{"compound": "PbAlO(BO3)", "space_group": "Pnma", "method": "r²SCAN+U+rVV10", "magnetization M [μB per atom]": 0.00}
{"compound": "monoclinic Al2Te3", "space_group": "C2/m, No. 12", "observed": "Al2Te3 (phase not stated): formation enthalpy -78 kcal/mol (298 K, combustion microbomb calorimetry)", "method": "a learned potential, on a structure that the potential relaxed and DFT didn't", "V_MLIP (MLIP-relaxed geometry, not DFT-relaxed) [Å³ per atom]": 32.20, "formation energy from a machine-learning potential on its own relaxed structure without DFT relaxation [eV per atom]": -0.539, "MLIP energy above competing phases (MLIP-relaxed structure, no DFT relaxation) [meV atom⁻¹]": 29}
{"compound": "tetragonal NbIr2Zn", "space_group": "I4/mmm, No. 139", "method": "DFT (r2SCAN)", "enthalpy of formation [eV per atom]": -0.57}
{"compound": "orthorhombic TlMnO3", "space_group": "Pnma, No. 62", "method": "DFT (r2SCAN)", "maximum magnetic moment on an individual atom [Bohr magnetons]": 3.34, "spontaneous magnetization [T]": 0.81, "absolute spin polarisation at the Fermi level [%]": 71, "FM stabilisation energy against the most favourable competing order [meV per magnetic atom]": 21}
{"compound": "RbH2SeI", "space_group": "Pmma", "method": "r²SCAN+rVV10", "shear elastic modulus [GPa]": 5, "Young's modulus E [GPa]": 12}
{"compound": "rhombohedral MgNiFeRuO6", "space_group": "R3, No. 146", "system": "transition: Curie", "method": "HSE06 fit to orders, Monte Carlo", "Curie temperature T_C from exchange parameters fitted to HSE06 energies of magnetic configurations [K]": 341}
{"compound": "V2O5", "space_group": "Fdd2", "observed": "V2O5 (Pmmn): cohesive energy 5.6292 eV per atom (0 K); V2O5 (shcherbinaite, Pmmn): density 3.36 g/cm³ (synthetic)", "method": "r²SCAN+rVV10", "mass density [g cm⁻³]": 2.70, "E_hull (compound itself excluded from the hull) [meV atom⁻¹]": 83, "E_coh [eV per atom]": 5.87}
{"compound": "Fe21Al9O40", "space_group": "C2", "method": "r²SCAN+U", "enthalpy of formation [eV per atom]": -2.16}
{"compound": "rhombohedral LaCuO3", "system": "double counting: following, kelvin: 600", "method": "r²SCAN+DMFT at 600 K, paramagnetic", "DMFT spectral gap in the paramagnetic state [eV]": 0.0}
{"compound": "Ti11B18C2", "space_group": "P-6m2", "method": "DFT (r2SCAN)", "shear elastic modulus [GPa]": 255.9, "Young's modulus E [GPa]": 577}
{"compound": "monoclinic Nd2CuAlO6", "space_group": "P21/c, No. 14", "system": "(11-3) facet", "method": "DFT (r2SCAN)", "remark": "4f levels left out", "ionization energy [eV]": 6.20}
{"compound": "orthorhombic TiMnB4", "space_group": "Pbam, No. 55", "method": "DFT (r2SCAN)", "remark": "the magnetic order is undecided", "maximum magnetic moment on an individual atom [Bohr magnetons]": 1.57, "spontaneous magnetization [T]": 0.00, "absolute spin polarisation at the Fermi level [%]": 0.00, "FM stabilisation energy against the most favourable competing order [meV per magnetic atom]": -3}
{"compound": "Fe2Si", "space_group": "P-3m1", "method": "DFT (r2SCAN)", "volume [Å³ per atom]": 10.6}
{"compound": "tetragonal Li12AgTi5Si6O29", "space_group": "P4mm, No. 99", "method": "hybrid DFT (HSE06)", "remark": "the magnetic order is undecided", "maximum magnetic moment on an individual atom [Bohr magnetons]": 0.50, "spontaneous magnetization [T]": 0.02}
{"compound": "tetragonal Co8TeO10", "space_group": "I-4m2, No. 119", "method": "r²SCAN+U+rVV10", "shear elastic modulus [GPa]": 19, "Young's modulus E [GPa]": 53}
{"compound": "triclinic V25O32", "space_group": "P1, No. 1", "method": "r²SCAN+U", "magnetization M [μB per atom]": 0.00}
{"compound": "rhombohedral Fe5GeSi4", "space_group": "R-3m, No. 166", "method": "DFT (r2SCAN)", "shear elastic modulus [GPa]": 115, "Young's modulus E [GPa]": 300}
{"compound": "ZnSbCl7", "space_group": "P-1", "method": "r²SCAN+rVV10", "mass density [g cm⁻³]": 3.21, "E_hull (compound itself excluded from the hull) [meV atom⁻¹]": 1, "E_coh [eV per atom]": 2.60}
{"compound": "CaIrO4", "space_group": "Pbcn", "method": "DFT (r2SCAN)", "K_0 [GPa]": 96}
{"compound": "MoO2", "space_group": "I41/amd", "method": "r²SCAN+U", "magnetization M [μB per atom]": 0.67}
{"compound": "tetragonal KCoO2", "space_group": "P4/nmm, No. 129", "method": "hybrid DFT (HSE06)", "maximum magnetic moment on an individual atom [Bohr magnetons]": 2.76, "spontaneous magnetization [T]": 0.00, "FM stabilisation energy against the most favourable competing order [meV per magnetic atom]": -100}
{"compound": "orthorhombic Y2Cu2MgS5", "space_group": "Cmc21, No. 36", "method": "r²SCAN+rVV10", "volume [Å³ per atom]": 20.0}
{"compound": "monoclinic PdZrF8", "space_group": "C2/c, No. 15", "method": "r²SCAN+rVV10", "volume [Å³ per atom]": 13.8}
{"compound": "cubic Ca2Cu3Mn3Tc8O24", "space_group": "Pm-3, No. 200", "method": "r²SCAN+U", "K_0 [GPa]": 217}